DFT results

Ti2InC MAX phase, under uniaxial strain of -1.5% in the [0001] direction
functional: hybrid DFT (HSE06)
computed bandgap energy: 0.00 eV
measured: unstrained Ti2InC (P63/mmc): band gap = 0 eV (a metal, no gap)